DFT results

When Rb₂SiF₆ (rubidium hexafluorosilicate) in Fm-3m, no. 225 is calculated with HSE06@PBE, the calculated minimum direct band gap is 9.588 eV.